First-principles data

## PKU-5 (Al4B6O15)
DFT (r2SCAN) results
electronic permittivity by r2SCAN: 2.59

## BaAs2P (C2/m), (001) surface
DFT (r2SCAN) results
ionization energy: 2.01 eV

## MgZr3 (#221)
r2SCAN+rVV10 results
formation energy: 0.05 eV per atom

## CoO2Pt (#166)
DFT (r2SCAN) results
shear modulus: 118 GPa
Young's modulus: 308 GPa

## B2InO6Sc (#148)
DFT (r2SCAN) results
magnetic moment: 0.00 μB per atom

## Ge2PdRb6 (0001) (#166)
DFT (r2SCAN) results
surface energy: 0.14 J/m²

## Nb5Te2 (I4/mmm)
r2SCAN+rVV10 results
density: 8.07 g/cm³
energy above competing phases: 18 meV/atom
cohesive energy: 5.79 eV/atom
states at Fermi level: 0.89 per eV per atom

## Y2O2(O2) (C2/m)
hybrid DFT (HSE06) results
calculated least direct gap: 5.91 eV

## Nb2AlB6 (P6/mmm), interstitial H
DFT (r2SCAN) results
binding energy of one added H atom: -2.26 eV
volume that one added H atom takes up: 4.3 Å³
change of the cell's net moment with one H atom added: 0.00 μB

## half-Heusler AuMgSn
r2SCAN+rVV10 results
bulk modulus: 83 GPa

## CsCl-type YSb (Pm-3m), no spin
DFT (r2SCAN) results
calculated band gap: 0.00 eV

## Pr2Pt3 (Cmce)
DFT (r2SCAN) results
density: 12.93 g/cm³
energy above competing phases: 32 meV/atom
states at Fermi level: 0.46 per eV per atom